Calculated properties

An O atom (neighbours Zn at 1.86 Å (which has 4 O), Ga at 1.86 Å (5 O), Ga at 1.88 Å (3 O); 3.26 Å from the defect) at an O vacancy holding one H (charge 0; as H on metal; the missing O was bonded to 2 Ga and 1 Zn; nearest metals Ga at 1.8 Å, Ga at 1.9 Å, Zn at 2.1 Å, Zn at 3.5 Å and In at 3.7 Å) in non-crystalline In–Ga–Zn oxide with [In]:[Ga]:[Zn] = 1:4:1 was studied in HSE06 on r²SCAN geometries (remark: not checked against measurements; a learned potential made the glass; it may ionize in a larger cell; this form is never the stable one in HSE06), where its isotropic ¹⁷O hyperfine coupling equals -73.6 MHz, its principal ¹⁷O hyperfine value (smallest in size) equals -62.5 MHz, its principal ¹⁷O hyperfine value (middle in size) equals -63.1 MHz and its principal ¹⁷O hyperfine value (largest in size) equals -95.3 MHz.
An O atom (neighbours Ga at 1.85 Å (which has 5 O), Zn at 2.06 Å (5 O), In at 2.11 Å (4 O), In at 2.20 Å (6 O); 3.53 Å from the defect) at an O vacancy holding one H (charge 0; as H on metal; the missing O was bonded to 3 In; nearest metals In at 2.0 Å, In at 2.1 Å, In at 2.1 Å, Ga at 3.5 Å and In at 3.8 Å) in amorphous In-Ga-Zn oxide (In:Ga:Zn = 3:1:1) was studied in LAK on r²SCAN geometries (remark: not checked against measurements; a learned potential made the glass; it may ionize in a larger cell; this form is never the stable one in HSE06), where its isotropic ¹⁷O hyperfine coupling equals -106 MHz, its principal ¹⁷O hyperfine value (smallest in size) equals -91.0 MHz, its principal ¹⁷O hyperfine value (middle in size) equals -92.0 MHz and its principal ¹⁷O hyperfine value (largest in size) equals -135 MHz.
Within LAK on r²SCAN geometries, an O atom (neighbours Zn at 2.02 Å (which has 4 O), In at 2.15 Å (4 O), In at 2.27 Å (6 O), In at 2.32 Å (3 O); 4.35 Å from the defect) at an O vacancy holding one H (charge 0; as H on metal; the missing O was bonded to 3 In and 1 Zn; nearest metals Zn at 1.8 Å, In at 2.2 Å, In at 2.4 Å, In at 2.4 Å and Ga at 3.7 Å) in amorphous InGaZnO₄ (a-InGaZnO₄) (remark: not checked against measurements; a learned potential made the glass; it may ionize in a larger cell; this form is never the stable one in HSE06) is found to have an isotropic ¹⁷O hyperfine coupling of -78.0 MHz, a principal ¹⁷O hyperfine value (smallest in size) of -70.0 MHz, a principal ¹⁷O hyperfine value (middle in size) of -70.0 MHz and a principal ¹⁷O hyperfine value (largest in size) of -95.0 MHz.
Within r2SCAN, an O atom (neighbours Zn at 1.94 Å (which has 4 O), In at 2.06 Å (2 O), In at 2.10 Å (6 O); 3.34 Å from the defect) at an O vacancy holding one H (charge 0; as H on metal; the missing O was bonded to 1 In, 1 Ga and 1 Zn; nearest metals Ga at 1.7 Å, Zn at 1.9 Å, In at 2.5 Å, In at 3.7 Å and In at 3.9 Å) in non-crystalline In–Ga–Zn oxide with [In]:[Ga]:[Zn] = 2:1:1 (remark: not checked against measurements; a learned potential made the glass; it may ionize in a larger cell; this form is never the stable one in HSE06) is found to have an isotropic ¹⁷O hyperfine coupling of -55.5 MHz, a principal ¹⁷O hyperfine value (smallest in size) of -43.6 MHz, a principal ¹⁷O hyperfine value (middle in size) of -44.4 MHz and a principal ¹⁷O hyperfine value (largest in size) of -78.4 MHz.
Within LAK on r²SCAN geometries, an O atom (neighbours Zn at 1.98 Å (which has 4 O), In at 2.08 Å (4 O), Ga at 2.20 Å (4 O), In at 2.39 Å (6 O); 1.7 Å from the defect) at an O vacancy with one H 4.0 Å away (charge 0; as H on metal; the missing O was bonded to 2 In and 2 Ga; the metals nearest to the vacant site are In at 1.7 Å, Zn at 1.8 Å, Ga at 2.2 Å, Ga at 3.2 Å and Ga at 3.6 Å) in amorphous In-Ga-Zn oxide (In:Ga:Zn = 2:3:1) (remark: not checked against measurements; a learned potential made the glass; it may ionize in a larger cell; this form is never the stable one in HSE06) is found to have an isotropic ¹⁷O hyperfine coupling of -55.4 MHz, a principal ¹⁷O hyperfine value (smallest in size) of -38.6 MHz, a principal ¹⁷O hyperfine value (middle in size) of -39.0 MHz and a principal ¹⁷O hyperfine value (largest in size) of -88.7 MHz.
Within HSE06 on r²SCAN geometries, an O atom (neighbours Ga at 1.89 Å (which has 5 O), Ga at 1.90 Å (3 O), In at 2.16 Å (6 O), Zn at 2.32 Å (5 O); 3.0 Å from the defect) at an O vacancy with one H 2.3 Å away (charge 0; as H on metal; the missing O was bonded to 1 Ga and 2 Zn; the metals nearest to the vacant site are Ga at 1.7 Å, Zn at 1.8 Å, Zn at 2.2 Å, Zn at 2.6 Å and Ga at 3.2 Å) in non-crystalline In–Ga–Zn oxide with [In]:[Ga]:[Zn] = 1:3:6 (remark: not checked against measurements; a learned potential made the glass; this form is never the stable one in HSE06) is found to have an isotropic ¹⁷O hyperfine coupling of -39.7 MHz, a principal ¹⁷O hyperfine value (smallest in size) of -32.7 MHz, a principal ¹⁷O hyperfine value (middle in size) of -32.9 MHz and a principal ¹⁷O hyperfine value (largest in size) of -53.4 MHz.